Computed values

We ran r2SCAN on the Ga-N pair (GaGe–NGe) in germanium (in its lowest form at each charge) (remark: one charge would lose its carrier to a band) and found that its transition level above valence band (-1/-2) is 0.54 eV, its pressure coefficient of the transition level's height above the valence band (-1/-2) is 31 meV/GPa and its pressure coefficient of the transition level's depth below the conduction band (-1/-2) is 16 meV/GPa.